MgSc₂Au₄Al (space group R3̄m, no. 166), tin-on-magnesium substitution (SnMg), sublattice concentration 1/4 | PBEsol | near-Fermi-level density of states (DOS, window half-width ≈ 0.4 eV): 0.434 states/eV per atom
Nb2W2STe7 (space group P3m1) | HSE06 | near-Fermi-level density of states (DOS, window half-width ≈ 0.4 eV): 0.375 states/eV per atom
Ti₆WIr₅ (space group Cmmm, no. 65) | LDA | near-Fermi-level density of states (DOS, window half-width ≈ 0.4 eV): 0.893 states/eV per atom
SrPuO4 (space group R-3m) | r2SCAN (remark: doubtful) | near-Fermi-level density of states (DOS, window half-width ≈ 0.4 eV): 0.273 states/eV per atom | near-EF spin polarization: 99.98 %
MnFeNiGa (space group F4̄3m, no. 216) | HSE06 | near-Fermi-level density of states (DOS, window half-width ≈ 0.4 eV): 0.814 states/eV per atom | near-EF spin polarization: -68.72 % | maximum site-projected spin moment: 3.998 μB
Nb2GaC MAX phase (space group P63/mmc) | LDA | near-Fermi-level density of states (DOS, window half-width ≈ 0.4 eV): 0.401 states/eV per atom
WCoGe2Si2 (space group P4/mmm), neutral W-on-Ge antisite, 24-atom cell | HSE06 | near-Fermi-level density of states (DOS, window half-width ≈ 0.4 eV): 0.210 states/eV per atom
LaAg9Zn3 (space group P-1) | N12 | near-Fermi-level density of states (DOS, window half-width ≈ 0.4 eV): 0.434 states/eV per atom
BaGaP2O8 (space group P-3) | r²SCAN+SOC | near-Fermi-level density of states (DOS, window half-width ≈ 0.4 eV): 0.649 states/eV per atom
Sc₂Cu₂Zn₃ (space group C2/m, no. 12), gallium-on-zinc substitution (GaZn) (12-fold site), sublattice concentration 1/12 | r²SCAN+rVV10 | near-Fermi-level density of states (DOS, window half-width ≈ 0.4 eV): 0.564 states/eV per atom
In₃AlP₄ (space group R3̄m, no. 166) | MVS | near-Fermi-level density of states (DOS, window half-width ≈ 0.4 eV): 0.339 states/eV per atom
PdIn₃ (space group Cmcm, no. 63) | SCAN | near-Fermi-level density of states (DOS, window half-width ≈ 0.4 eV): 0.322 states/eV per atom
Hf₃VIr₁₂ (space group P4/mmm, no. 123), palladium-on-iridium substitution (Pd_Ir) (site 2 of 5), sublattice concentration 1/24 | PBEsol | near-Fermi-level density of states (DOS, window half-width ≈ 0.4 eV): 0.625 states/eV per atom
HfTi₃C₂ (space group P3̄m1, no. 164), neutral vacant carbon site (VC) (next to 6 Ti), cell size N_atoms = 36 | HSE12s | near-Fermi-level density of states (DOS, window half-width ≈ 0.4 eV): 0.581 states/eV per atom
GeSi11C2 (space group R3m) | BEEF-vdW | near-Fermi-level density of states (DOS, window half-width ≈ 0.4 eV): 0.075 states/eV per atom
MoPtNi₂ (space group Pnma, no. 62) | AM05 | near-Fermi-level density of states (DOS, window half-width ≈ 0.4 eV): 0.804 states/eV per atom